Compound, Case, Theory, Remark, Quadrupole coupling eQVzz/h of ⁷⁵As [MHz]
zinc-blende GaAs, "Sn–O complex (Sn(Ga)–O(As)), charge +1, spin 1/2, about C3v symmetry, nucleus: As with 4 Ga at 2.44 to 2.46 Å, 4.81 Å from the atom with the most spin, mean of 3 alike", r²SCAN on HSE06 geometries, "this charge is never the stable one; rough, as it's sensitive to the k-mesh", -6.83